First-principles data

formula  space group  case  theory  average distance from Nb to its 3 nearest neighbors [Å]
orthorhombic N2 Nb1 Ta1  Pmm2  2 + 2 superlattice  r2SCAN  2.129